Compound  Symmetry  Theory  Electron effective mass m* [m_e]
Ag₃SO₄F  #215  hybrid DFT (HSE06)  0.45
ordered Cd₀.₅Hg₀.₂₅Mg₀.₂₅Te  #8  DFT (r2SCAN)  0.09